Simulation summary

At the rVV10 level, Au substituting for Al in Al (I4/mmm) (1 in 36) shows a N(E) within ~0.4 eV of E_F of 0.388 states/eV per atom.
At the HSE06 level, Pd substituting for Ni in CoNi2Au3Sn6 (C2/m) (25% Pd) shows a N(E) within ~0.4 eV of E_F of 0.358 states/eV per atom.
According to OFR2, MgPd2Ga (P4/mmm) has a N(E) within ~0.4 eV of E_F of 0.400 states/eV per atom.
At the PBEsol level, a neutral Mn vacancy defect (next to 3 Co and 3 Mn) in Nb3Mn5Co3Al (P3m1) (36 atoms per supercell) shows a N(E) within ~0.4 eV of E_F of 1.211 states/eV per atom.
At the GAM level, a neutral Pd vacancy defect (6-fold site) in Sr3Pd8Au (C2/m) (36 atoms per supercell) shows a N(E) within ~0.4 eV of E_F of 0.583 states/eV per atom.
At the AM05 level, Cd substituting for Zr in ZrNi2Si2 (I4/mmm) (1 in 5) shows a N(E) within ~0.4 eV of E_F of 0.547 states/eV per atom.
At the r2SCAN level, Pd3As (P1) shows a N(E) within ~0.4 eV of E_F of 0.410 states/eV per atom.
At the HSE06 level, S replacing O in Li8NbO6 (R-3) (S doping level: 16.7%) (remark: doubtful: a missing or small moment may come from starting with too little spin, or none) shows a N(E) within ~0.4 eV of E_F of 0.169 states/eV per atom.